Calculated properties

orthorhombic Sr₃GeO(010) covered by aragonite-type LaBO₃(101)
functional: r2SCAN+rVV10
W_sep: 1.25 J m⁻²
shortest interfacial contact distance: 2.24 Å
interface dipole: -0.14 eV

AuCu/BP(110) stack
functional: r2SCAN with HSE06 band edges
remark: this method failed its lab check
Schottky barrier height for electrons: 1.23 eV
Schottky barrier height for holes: 0.72 eV

Au(001) in contact with tetragonal zirconia-type ZrO₂(001)
functional: r2SCAN+rVV10
remark: this method failed a lab check: a work of adhesion's change between two substrates
W_sep: 0.65 J m⁻²
work of adhesion Wad (at most 2γ_metal): 0.65 J m⁻²
contact angle: 122 degrees

cubic GaAs(110) covered by hexagonal La(0001)
functional: r2SCAN+rVV10
shortest interfacial contact distance: 2.94 Å
interface dipole: -0.98 eV

P63/mcm Sc5Si3(0001) on R-3m Sb(0001)
functional: r2SCAN+rVV10
W_sep: 2.13 J m⁻²
shortest interfacial contact distance: 2.75 Å
contact potential difference Φ(Sc₅Si₃) − Φ(Sb): -1.70 eV

Pb0.5Sr0.5SnO3–LaScO3 heterointerface (substrate: Pb0.5Sr0.5SnO3(001))
functional: a dielectric-dependent hybrid with spin–orbit coupling
remark: this method failed a lab check: barrier for electrons
barrier height for electrons going from Pb0.5Sr0.5SnO3 to LaScO3: 2.440 eV

orthorhombic AlInN₂(100) [wurtzite (11-20)] covered by cubic GaAs(100)
functional: r2SCAN+rVV10
W_sep: 1.81 J m⁻²
shortest interfacial contact distance: 1.91 Å
interface dipole: 0.12 eV

P63/m Si3N4(0001) on Fm-3m NiSi2(111)
functional: r2SCAN+rVV10
remark: an idealized interface; this method failed its lab check
clamped-ion inverse interface capacitance: 0.8 m²/F
frozen-ion interfacial contribution to the equivalent oxide thickness: 0.3 Å

fcc Cu(111) covered by trigonal La₂O₃(0001)
functional: r2SCAN+rVV10
remark: this method missed its lab check
out-of-plane static dielectric constant of the film: 25.1

MgB2 on α-Ga2O3(0001)
functional: r2SCAN with HSE06 band edges
remark: this method failed its lab check
Schottky barrier height for electrons: -0.25 eV
Schottky barrier height for holes: 4.88 eV

Ni(001) in contact with Sc₂Si₂O₇(110)
functional: r2SCAN+rVV10
vertical distance across the interface: 1.72 Å

InSb₀.₅₆₂₅As₀.₄₃₇₅–In₀.₈₇₅Ga₀.₁₂₅As₀.₈₇₅Sb₀.₁₂₅ heterointerface (substrate: GaSb(001))
functional: HSE06 with spin–orbit coupling
remark: a layer has next to no gap
barrier height for electrons going from InSb0.5625As0.4375 to In0.875Ga0.125As0.875Sb0.125: -0.273 eV
barrier height for holes going from InSb0.5625As0.4375 to In0.875Ga0.125As0.875Sb0.125: 0.399 eV
calculated band gap Eg of InSb0.5625As0.4375: 0.017 eV
calculated band gap Eg of In₀.₈₇₅Ga₀.₁₂₅As₀.₈₇₅Sb₀.₁₂₅: 0.143 eV

KNbO3–Bi0.5La0.5GaO3 heterointerface (substrate: Bi0.5La0.5GaO3(001))
functional: a dielectric-dependent hybrid with spin–orbit coupling
barrier height for holes going from KNbO3 to Bi0.5La0.5GaO3: -0.650 eV
calculated band gap Eg of KNbO₃: 2.994 eV
calculated band gap Eg of Bi0.5La0.5GaO3: 4.082 eV

Pm-3m CoAl(110) on F-43m GaN(110)
functional: r2SCAN+rVV10
shortest interfacial contact distance: 1.91 Å
interface dipole: 0.38 eV

V₃Si/Si(111) stack, with Al segregated at the interface
functional: DFT-r2SCAN
interface energy: 0.71 J m⁻²

VNi3 on AlN(0001)
functional: r2SCAN with HSE06 band edges
remark: this method failed its lab check
Schottky barrier height for electrons: 2.93 eV
Schottky barrier height for holes: 2.68 eV